In-Ga-Zn oxide (amorphous, 4:1:1 metal atomic ratio), In atom (bonded to 4 O; to 6 O without the defect; 2.62 Å from the defect) at an O vacancy holding one H (charge +1; as H on metal; the missing O was bonded to 4 In; nearest metals In at 2.1 Å, In at 2.3 Å, In at 2.5 Å, In at 2.6 Å and Ga at 3.3 Å) by DFT (r2SCAN) (remark: not checked against measurements; a learned potential made the glass; without the cell's charged background, about 0.2 eV higher per unit of positive charge; with the core hole its sign may differ) -> initial-state In 1s binding-energy shift (relative to its element's mean in the defect-free film) 0.16 eV, initial-state In 1s binding-energy shift (relative to the same atom without the defect) 0.39 eV
In-Ga-Zn oxide (amorphous, 2:3:1 metal atomic ratio), In atom (bonded to 6 O; 2.77 Å from the defect) at interstitial H (charge -1; as a hydroxyl; nearest metals Ga at 2.5 Å, In at 2.7 Å, In at 2.8 Å, In at 3.0 Å and Ga at 3.0 Å) by DFT (r2SCAN) (remark: not checked against measurements; a learned potential made the glass; it may ionize in a larger cell; metals trap two of the electrons, and in HSE06 such forms are almost never as stable as charge +1; without the cell's charged background, about 0.2 eV higher per unit of positive charge; with the core hole its sign may differ) -> initial-state In 1s binding-energy shift (relative to its element's mean in the defect-free film) 0.25 eV, initial-state In 1s binding-energy shift (relative to the same atom without the defect) 0.11 eV
amorphous In-Zn-O with In:Zn = 1:2, In atom (bonded to 6 O; 3.86 Å from the defect) at interstitial H (charge -1; as a hydroxyl; nearest metals Zn at 2.3 Å, In at 2.4 Å, Zn at 2.5 Å, Zn at 2.6 Å and In at 3.1 Å) by DFT (r2SCAN) (remark: not checked against measurements; a learned potential made the glass; it may ionize in a larger cell; metals trap two of the electrons, and in HSE06 such forms are almost never as stable as charge +1; includes a lasting rearrangement of the glass; without the cell's charged background, about 0.2 eV higher per unit of positive charge; with the core hole its sign may differ) -> initial-state In 1s binding-energy shift (relative to its element's mean in the defect-free film) -0.29 eV, initial-state In 1s binding-energy shift (relative to the same atom without the defect) -0.31 eV
amorphous In-Ga-O with In:Ga = 3:1, In atom (bonded to 5 O; 3.69 Å from the defect) at interstitial H (charge -1; as H on metal; nearest metals In at 1.8 Å, In at 1.9 Å, In at 2.9 Å, In at 3.2 Å and In at 3.3 Å) by DFT (r2SCAN) (remark: not checked against measurements; a learned potential made the glass; usually not the lowest form at this charge; without the cell's charged background, about 0.2 eV higher per unit of positive charge; with the core hole its sign may differ) -> initial-state In 1s binding-energy shift (relative to its element's mean in the defect-free film) -0.13 eV, initial-state In 1s binding-energy shift (relative to the same atom without the defect) -0.05 eV
amorphous In-Ga oxide (In:Ga = 1:1), In atom (bonded to 5 O; 3.71 Å from the defect) at interstitial H (charge -1; as a hydroxyl; nearest metals Ga at 2.4 Å, In at 2.7 Å, In at 2.8 Å, Ga at 3.0 Å and Ga at 3.1 Å) by DFT (r2SCAN) (remark: not checked against measurements; a learned potential made the glass; it may ionize in a larger cell; metals trap two of the electrons, and in HSE06 such forms are almost never as stable as charge +1; without the cell's charged background, about 0.2 eV higher per unit of positive charge; with the core hole its sign may differ) -> initial-state In 1s binding-energy shift (relative to its element's mean in the defect-free film) -0.21 eV, initial-state In 1s binding-energy shift (relative to the same atom without the defect) 0.20 eV
In-Ga-Zn oxide (amorphous, 3:2:1 metal atomic ratio), In atom (bonded to 7 O; 3.88 Å from the defect) at an O vacancy holding one H (charge +1; as H on metal; the missing O was bonded to 1 In, 2 Ga and 1 Zn; nearest metals Ga at 1.8 Å, In at 2.0 Å, Ga at 2.6 Å, Zn at 3.1 Å and Ga at 3.2 Å) by DFT (r2SCAN) (remark: not checked against measurements; a learned potential made the glass; without the cell's charged background, about 0.2 eV higher per unit of positive charge; with the core hole its sign may differ) -> initial-state In 1s binding-energy shift (relative to its element's mean in the defect-free film) 0.17 eV, initial-state In 1s binding-energy shift (relative to the same atom without the defect) -0.09 eV
In-Ga-Zn oxide (amorphous, 2:1:1 metal atomic ratio), In atom (bonded to 6 O; 3.58 Å from the defect) at an O vacancy with one H 2.3 Å away (charge -1; as H on metal; the missing O was bonded to 1 In, 1 Ga and 1 Zn; the metals nearest to the vacant site are Ga at 1.6 Å, In at 1.8 Å, Zn at 2.6 Å, Zn at 2.9 Å and Ga at 3.4 Å) by DFT (r2SCAN) (remark: not checked against measurements; a learned potential made the glass; metals trap two of the electrons, and in HSE06 such forms are almost never as stable as charge +1; without the cell's charged background, about 0.2 eV higher per unit of positive charge; with the core hole its sign may differ) -> initial-state In 1s binding-energy shift (relative to its element's mean in the defect-free film) -0.26 eV, initial-state In 1s binding-energy shift (relative to the same atom without the defect) -0.09 eV
In-Ga-Zn oxide (amorphous, 2:1:3 metal atomic ratio), In atom (with a share of the trapped electrons; neighbours O at 2.13, 2.19, 2.23 and 2.29 Å; nearest metal In at 3.00 Å; 3.57 Å from the defect) at interstitial H (charge -1; as a hydroxyl; nearest metals Zn at 2.3 Å, Zn at 2.4 Å, Ga at 2.7 Å, Zn at 2.9 Å and Ga at 3.0 Å) by DFT (r2SCAN) (remark: not checked against measurements; a learned potential made the glass; it may ionize in a larger cell; metals trap two of the electrons, and in HSE06 such forms are almost never as stable as charge +1; without the cell's charged background, about 0.2 eV higher per unit of positive charge; with the core hole its sign may differ) -> initial-state In 1s binding-energy shift (relative to its element's mean in the defect-free film) 0.04 eV, initial-state In 1s binding-energy shift (relative to the same atom without the defect) -0.08 eV
amorphous In-Ga oxide (In:Ga = 2:1), In atom (bonded to 5 O; 3.55 Å from the defect) at an O vacancy holding one H (charge -1; as H on metal; the missing O was bonded to 2 In and 1 Ga; nearest metals Ga at 1.9 Å, In at 2.2 Å, In at 2.3 Å, In at 3.0 Å and In at 3.6 Å) by DFT (r2SCAN) (remark: not checked against measurements; a learned potential made the glass; it may ionize in a larger cell; metals trap two of the electrons, and in HSE06 such forms are almost never as stable as charge +1; includes a lasting rearrangement of the glass; without the cell's charged background, about 0.2 eV higher per unit of positive charge; with the core hole its sign may differ) -> initial-state In 1s binding-energy shift (relative to its element's mean in the defect-free film) -0.33 eV, initial-state In 1s binding-energy shift (relative to the same atom without the defect) -0.30 eV
In-Ga-Zn oxide (amorphous, 3:1:1 metal atomic ratio), In atom (bonded to 6 O; 3.88 Å from the defect) at an O vacancy (charge +2; the missing O was bonded to 4 In; nearest metals In at 2.2 Å, In at 2.6 Å, In at 2.7 Å, In at 3.1 Å and In at 3.6 Å) by DFT (r2SCAN) (remark: not checked against measurements; a learned potential made the glass; without the cell's charged background, about 0.2 eV higher per unit of positive charge; with the core hole its sign may differ) -> initial-state In 1s binding-energy shift (relative to its element's mean in the defect-free film) -0.01 eV, initial-state In 1s binding-energy shift (relative to the same atom without the defect) -0.16 eV
amorphous In-Ga-Zn oxide (In:Ga:Zn = 1:1:2), In atom (bonded to 6 O; 3.65 Å from the defect) at an O vacancy holding one H (charge -1; as H on metal; the missing O was bonded to 1 In, 1 Ga and 2 Zn; nearest metals In at 1.7 Å, Zn at 2.1 Å, Zn at 2.2 Å, Ga at 2.6 Å and Ga at 3.5 Å) by DFT (r2SCAN) (remark: not checked against measurements; a learned potential made the glass; metals trap two of the electrons, and in HSE06 such forms are almost never as stable as charge +1; without the cell's charged background, about 0.2 eV higher per unit of positive charge; with the core hole its sign may differ) -> initial-state In 1s binding-energy shift (relative to its element's mean in the defect-free film) -0.26 eV, initial-state In 1s binding-energy shift (relative to the same atom without the defect) -0.01 eV
amorphous In-Zn-O with In:Zn = 2:1, In atom (bonded to 5 O; 2.94 Å from the defect) at an O vacancy (charge +2; the missing O was bonded to 4 In; nearest metals In at 2.4 Å, In at 2.4 Å, In at 2.7 Å, In at 2.9 Å and Zn at 3.6 Å) by DFT (r2SCAN) (remark: not checked against measurements; a learned potential made the glass; without the cell's charged background, about 0.2 eV higher per unit of positive charge; with the core hole its sign may differ) -> initial-state In 1s binding-energy shift (relative to its element's mean in the defect-free film) 0.17 eV, initial-state In 1s binding-energy shift (relative to the same atom without the defect) 0.17 eV
amorphous In-Ga-O with In:Ga = 1:5, In atom (bonded to 6 O; 2.36 Å from the defect) at an O vacancy (charge +2; the missing O was bonded to 1 In and 2 Ga; nearest metals Ga at 2.1 Å, Ga at 2.3 Å, In at 2.4 Å, Ga at 3.1 Å and Ga at 3.2 Å) by DFT (r2SCAN) (remark: not checked against measurements; a learned potential made the glass; includes a lasting rearrangement of the glass; without the cell's charged background, about 0.2 eV higher per unit of positive charge; with the core hole its sign may differ) -> initial-state In 1s binding-energy shift (relative to its element's mean in the defect-free film) 0.31 eV, initial-state In 1s binding-energy shift (relative to the same atom without the defect) 0.13 eV
amorphous In-Zn oxide (In:Zn = 1:3), In atom (bonded to 5 O; to 6 O without the defect; 2.58 Å from the defect) at an O vacancy with one H 2.1 Å away (charge -1; as H on metal; the missing O was bonded to 2 In and 2 Zn; the metals nearest to the vacant site are Zn at 1.7 Å, In at 2.0 Å, Zn at 2.3 Å, In at 2.6 Å and Zn at 2.6 Å) by DFT (r2SCAN) (remark: not checked against measurements; a learned potential made the glass; it may ionize in a larger cell; metals trap two of the electrons, and in HSE06 such forms are almost never as stable as charge +1; without the cell's charged background, about 0.2 eV higher per unit of positive charge; with the core hole its sign may differ) -> initial-state In 1s binding-energy shift (relative to its element's mean in the defect-free film) -0.20 eV, initial-state In 1s binding-energy shift (relative to the same atom without the defect) 0.19 eV
In-Ga-Zn oxide (amorphous, 4:2:3 metal atomic ratio), In atom (bonded to 5 O; 3.78 Å from the defect) at an O vacancy with one H 3.4 Å away (charge -1; as H on metal; the missing O was bonded to 1 In, 1 Ga and 2 Zn; the metals nearest to the vacant site are In at 1.4 Å, In at 2.1 Å, In at 2.1 Å, Zn at 3.0 Å and Ga at 3.4 Å) by DFT (r2SCAN) (remark: not checked against measurements; a learned potential made the glass; metals trap two of the electrons, and in HSE06 such forms are almost never as stable as charge +1; without the cell's charged background, about 0.2 eV higher per unit of positive charge; with the core hole its sign may differ) -> initial-state In 1s binding-energy shift (relative to its element's mean in the defect-free film) 0.01 eV, initial-state In 1s binding-energy shift (relative to the same atom without the defect) -0.08 eV
In-Ga-Zn oxide (amorphous, 5:1:3 metal atomic ratio), In atom (bonded to 6 O; 3.32 Å from the defect) at an O vacancy holding one H (charge +1; as H on metal; the missing O was bonded to 2 In and 2 Zn; nearest metals Zn at 1.8 Å, In at 2.2 Å, In at 2.2 Å, Zn at 2.9 Å and Zn at 3.5 Å) by DFT (r2SCAN) (remark: not checked against measurements; a learned potential made the glass; without the cell's charged background, about 0.2 eV higher per unit of positive charge; with the core hole its sign may differ) -> initial-state In 1s binding-energy shift (relative to its element's mean in the defect-free film) -0.04 eV, initial-state In 1s binding-energy shift (relative to the same atom without the defect) 0.00 eV